Calculated properties

When AlGaLi2Se4 (space group I-42m) is calculated with HSE06 hybrid DFT, the theoretical band gap is 2.70 eV.

We ran GGA-PBEsol on Sn3Rh4Nb4Sb (space group P-43m) (keeping the Nb4Rh4Bi3Sb lattice) (remark: without LO-TO splitting) and found that its top optical phonon is 203 cm⁻¹.

We ran DFT-LDA on Sb4AlNAs4 (space group I-4) (uniaxial [110] strain of -1%) and found that its density of states within about 0.2 eV of the Fermi level is 0.151 states/eV per atom.

We ran r2SCAN+D3(BJ) on La2Te3 (space group R-3c) and found that its hole mass (harmonic mean over directions) is 0.623 m_e.

We ran HSE06 hybrid DFT on AgMg2GaO4 (space group I-42m) (+1.12% shear strain between [001] and [100]) (remark: without LO-TO splitting) and found that its top optical phonon is 657 cm⁻¹.

We ran HSE06 hybrid DFT on Eu2SeTe (space group Pmmn) (remark: doubtful) and found that its theoretical band gap is 0.32 eV.

We ran r2SCAN meta-GGA on Y4GaSi3 (space group Cm) and found that its mean distance from Ga to its 2 nearest neighbours is 2.538 Å and its mean distance from Si to its 2 nearest neighbours is 2.514 Å.

We ran r2SCAN meta-GGA on Cu2CdSnS2Se2 (space group C2) (+1.5% biaxial strain in the (001) plane, other dimensions held) and found that its lowest optical phonon at the zone centre (negative if imaginary) is 56.34 cm⁻¹.

We ran rVV10 on Mo4SeTe7 (space group Cm) (remark: doubtful) and found that its mean electron mass is 0.63 electron masses.

We ran HSE06 hybrid DFT on Pt8Sn (space group I4/mmm) and found that its volume is 15.5 Å³ per atom.

When Cd2Ca3 (space group Immm) is calculated with r2SCAN meta-GGA, the energy of formation is -0.28 eV per atom.

When PdFr2H6 (space group Fm-3m) is calculated with GGA-PBEsol, the bulk modulus is 13 GPa.

We ran r2SCAN+D3(BJ)-ATM on Ba2LaNbO6 (space group C2/m) and found that its energy of formation is -3.33 eV per atom.

When Sn2Pd (space group Pnnm) is calculated with HISS+SOC, the density of states within about 0.2 eV of the Fermi level is 0.310 states/eV per atom.

When 1T-HfSe2 (pressure: 1.5 GPa) is calculated with LDA+SOC, the volume is 22.4 Å³ per atom.

When Hg2Mg3Se3Te2 (space group Cm) is calculated with GW (G0W0@PBEsol), the theoretical band gap is 1.11 eV.